DFT results

* orthorhombic BaTiO3(010)/Al2TiO5(010) heterojunction: r²SCAN+rVV10 with HSE06 band edges valence offset (film less substrate) 0.395 eV, conduction offset (film less substrate) -0.811 eV
* monoclinic Ga2O3(100)/CaSe(100) heterojunction: r²SCAN+rVV10 with HSE06 band edges valence offset (film less substrate) -3.28 eV, conduction offset (film less substrate) -1.96 eV
* BaMg2As2(0001)/CuGaS2(110) heterojunction: r²SCAN+rVV10 with HSE06 band edges valence offset (film less substrate) 0.150 eV, conduction offset (film less substrate) -0.460 eV
* PrScO3(100)/Si3Ge(112) [diamond structure (110)] heterojunction: r²SCAN+rVV10 with HSE06 band edges (remark: 4f levels left out) valence offset (film less substrate) -3.64 eV, conduction offset (film less substrate) 1.60 eV